crystal, space group, functional, remark, HfZrO₄–TiZrO₄ mixing energy (P21/c endmembers as reference) [meV/atom]
HfTiZr₂O₈, P1̄, DFT (PBEsol), doubtful: the cell and its end members may not have kept one structure, 8.171